DFT results

DFT (LDA) gives a bilayer of H-MoSeTe (Se-Mo-Te from the bottom) on H-MoSeTe (Te-Mo-Se from the bottom) midway between AbA BaB and AbA CbC stacking (site letters run upward through the stack, cations lowercase and anions uppercase) (remark: not checked against measurements) an energy relative to AbA BaB stacking of 25.90 meV per unit cell and an interlayer spacing between the facing atomic planes of 3.119 Å.
r2SCAN+rVV10 predicts that one Cr adatom on freestanding perfect 1H-WSe<sub>2</sub> monolayer with the in-plane lattice expanded by 4% biaxially (adsorbed state, relaxed) has a Bader charge of Cr of 0.84 e, a shortest Cr-Se distance of 2.51 Å and a shortest Cr-W distance of 2.97 Å.
PW6B95-D3(BJ)//ωB97X-D3(BJ) predicts that the gas-phase ligand exchange Pt(MeCp)(CH3)3 + Al(C2H5)3 → Pt(C2H5)(MeCp)(CH3)2 + Al(C2H5)2(CH3) (remark: not checked against measurements; a run didn't converge; a lower saddle may exist) has a transition-state enthalpy at 298 K (relative to the separated reactants, singlet path, step 2 of 2) of 47.6 kJ/mol.
r2SCAN-D4//ωB97X-D3(BJ) gives an intermediate in the gas-phase exchange of ligands between RhCl(CO)<sub>2</sub> and SiF<sub>4</sub> to give RhF(CO)<sub>2</sub> and SiClF<sub>3</sub> (singlet, with both the reactant and the product bonds) (remark: not checked against measurements) an enthalpy at 298 K relative to the separated reactants of -5.8 kJ/mol.